Within DFT (LDA), YAl2N3 (P-3m1, No. 164) (constrained to the InAl2N3 lattice) is found to have a calculated band-gap energy of 0.23 eV.

SnGe3 (P3m1, No. 156) (strained +1.5% in shear between [1-100] and [11-20]) was studied in GFN1-xTB (tight binding), where its E(ε) − E(0) equals 0.402 meV atom⁻¹ and its σ_shear equals 0.321 GPa.

CdZn2Sn (F-43m) was studied in DFT-PBEsol, where its calculated density equals 7.582 g/cc, its mean nearest-neighbour (NN) spacing equals 2.953 angstrom, its a equals 6.819 angstrom and its mean distance d_avg of the 8 nearest atoms from the Cd site equals 2.953 angstrom.

Within PBE0@PBE, Hf3ZrO8 (P1, No. 1) (+1% (001) biaxial strain) is found to have a calculated band-gap energy of 6.77 eV.

A 2D sheet of Mo2S3Se was studied in DFT (r2SCAN) (remark: doubtful), where its ionisation energy equals 5.75 eV.

Within HSE06@PBE, a 2D sheet of BiSbSe3 is found to have a calculated smallest valence-to-conduction band gap at the same k-point of 1.296 eV.

Ta3WC2 (P-3m1, No. 164) (P-3m1 ordered phase, 25% dissimilar pairs) was studied in DFT (r2SCAN), where its calculated density equals 15.42 g/cc, its mean nearest-neighbour (NN) spacing equals 2.169 angstrom, its a equals 3.101 angstrom and its c equals 19.42 angstrom.

TiVO4 (Cmmm) was studied in vdW-DF2, where its net spin moment equals 0.17 μ_B/atom.

Within DFT (LDA), AuAg (P4/mmm, No. 123) is found to have a calculated band-gap energy of 0.00 eV.

Within LAK, TiSi2O6 (C2) (+1% uniaxial strain along [010]) is found to have a calculated band-gap energy of 4.80 eV.

Hf3Bi2S3 (P-62m, No. 189) was studied in DFT-PBE, where its E_f equals -0.79 eV/atom.

W2CuAl5 (P4/mmm, No. 123) (+1.6% (110) biaxial strain) was studied in PBE+SOC (remark: doubtful), where its electronic density of states near the Fermi level (within about 0.2 eV) equals 0.135 states/eV per atom.